DFT results

r²SCAN predicts that a Sc atom occupying a Si lattice site (ScSi) in α-quartz SiO2 (charge -1) has a Bader charge of O (mean over 4 atoms 1.9 Å from the defect's centre) of -1.50 e, a Bader charge of Si (mean over 4 atoms 3.2 Å from the defect's centre) of 3.21 e, a Bader charge of O (mean over 3 atoms 3.5 Å from the defect's centre) of -1.62 e, a Bader charge of O (mean over 3 atoms 3.6 Å from the defect's centre) of -1.62 e and a Bader charge of O (one atom 4.0 Å from the defect's centre) of -1.61 e.